Calculated properties

The copper-vacancy pair (Cu_{Zn}–V_{O}) in ZnO (Q = 0, S = 1/2, point group ~Cs) was studied in r²SCAN on HSE06 geometries (remark: this charge is never the stable one), where its net spin on all the Cu atoms equals 0.62 electrons, its net spin on all the O atoms equals 0.32 electrons and its net spin on all the Zn atoms equals 0.05 electrons.